Rb3AgMg4Sb4 (space group I4mm) was studied in DFT (PBEsol) (remark: doubtful: the cell and its end members may not have kept one structure), where its RbMgSb–AgMgSb mixing energy (P4/nmm endmembers as reference) equals 44.58 meV per atom.
RbAgMg2Sb2 (space group P4mm) was studied in WC (remark: doubtful: it includes the strain energy of another functional's geometry), where its RbMgSb–AgMgSb mixing energy (P4/nmm endmembers as reference) equals 53.57 meV per atom.